Crystal  Space group  Case  Functional  1/τ_POP (holes, pure crystal, 900 K) [per ps]  p-type Seebeck coefficient S (10¹⁹ cm⁻³, 900 K, AMSET) [uV/K]
Si4TeS2  Pmn21  temperature: 900, bands: hse06, carriers: holes, doping: 19  AMSET without the carriers' screening of phonons (r²SCAN's bands fitted to HSE06's, with spin-orbit coupling)  113.9  469